Computed values

At the PBE level, BiRuAl2O6 (bismuth ruthenium aluminum oxide) in R3 (under 5 GPa) shows a net moment of 0.1 μB per atom. According to MACE-MPA-0 (machine-learned potential), HfGe2SiO8 in C2/m has a volume of 10 Å³ per atom. According to PBEsol, the Ca-Zn-Ga compound CaZn2Ga2 in P4/nmm has a density of 5.544 g/cm³, a mean distance to the nearest neighbour of 2.632 Å, a lattice constant a of 4.124 Å, a lattice constant c of 10.93 Å and a mean distance from the Ga site to its first shell of neighbours of 2.544 Å. At the PET-OMat-S (machine-learned potential) level, Mg3CdGe2Si2N8 in P1 shows a lowest optical phonon at the zone centre (negative if imaginary) of 125.2 cm⁻¹. According to PBE, NaLiNb2O6 in R3 has a density of 4.390 g/cm³, a mean distance to the nearest neighbour of 1.960 Å, a lattice constant a of 5.398 Å, a lattice constant c of 14.02 Å and a mean distance from the Na site to its 12 nearest neighbours of 2.807 Å. According to LDA, Ru2CB in R-3m has a density of states within about 0.2 eV of the Fermi level of 0.405 states/eV per atom and a mean Fermi velocity of 4.956 10⁵ m/s. At the PBEsol level, InGaO3 in R3c (+0.8% uniaxial strain along [11-20]) shows a lowest optical phonon at the zone centre (negative if imaginary) of 132.6 cm⁻¹. At the HSEsol level, HfVSe4 (hafnium vanadium selenide) in Cmmm shows a net moment of 0.2 μB per atom. According to r²SCAN+D3(BJ), BiTeCl in P63mc (-0.75% uniaxial strain along [0001]) (remark: without LO-TO splitting) has a top optical phonon of 196 cm⁻¹. According to PET-MAD-S 1.6 (machine-learned potential), HfZrTi2W8 in P3m1 (+2.4% biaxial strain in the (0001) plane) has a volume of 18 Å³ per atom. At the PBE+U level, LiCr8O13 in R-3 shows a net moment of 1.0 μB per atom. At the r²SCAN+D3(BJ) level, InGaTe2 in C2/m (remark: doubtful) shows a mean Fermi velocity of 8.421 10⁵ m/s.